{"formula": "M-phase (P21/c) HfO2 (101) film with 8 layers of metal ions and vacuum on both sides", "case": "no adsorbates", "xc": "r2SCAN+rVV10", "remark": "not checked against measurements", "diagonal component of the surface stress tensor along the 5.18 Å cell edge (tension positive) [N/m]": 1.57, "tension-positive surface stress at right angles to the cell's 5.18 Å side [N/m]": -0.34, "magnitude of the surface shear stress along the 5.18 Å cell edge [N/m]": 0.02}